| formula | symmetry | method | average volume per atom [A^3/atom] |
|---|---|---|---|
| ZnSiSb2 | I-42d | PBEsol | 27 |